Calculated properties

An O atom (neighbours Zn at 1.93 Å (which has 4 O), Zn at 1.97 Å (4 O), In at 2.11 Å (6 O), Zn at 2.11 Å (4 O)) in amorphous ternary oxide containing indium and zinc in a mole ratio of 1 to 1 (defect-free, quenched sample 5) was studied in DFT (r2SCAN) (remark: not checked against measurements; a learned potential made the glass), where its initial-state O 1s core-level shift (CLS) from the mean O binding energy in the defect-free film equals -0.01 eV.
Within r2SCAN on rescaled PBEsol geometries, a freestanding 3.96 nm thick membrane with (0001) surface orientation, made of Co (cobalt) (P6₃/mmc) (20 atomic layers) (remark: this method missed its lab check on elements' work functions) is found to have an electron work function of 4.96 eV.
an O vacancy with added F near the interface of Al2O3 on In-terminated InAs(001) (0.4 Å into the amorphous Al2O3 from interface 1, the upper cation-terminated (001) face of InAs against Al2O3) was studied in TASK (remark: one site in one model; shallow levels aren't counted; includes a wider rearrangement of the stack), where its sole stable charge state within the InAs band gap equals 1 e.
bare Nb(110) following oxygen adsorption, 6.5 × 10¹⁴ cm⁻² O added (0.92 nm² cell) was studied in r2SCAN+rVV10 (remark: from a provisional projection), where its average back-bond ICOHP to Nb before surface modification (bonds that stay intact, surface Nb that receives 2 added O) equals -2.13 eV and its average back-bond ICOHP to Nb after surface modification (unbroken bonds, surface Nb with 2 added O) equals -1.62 eV.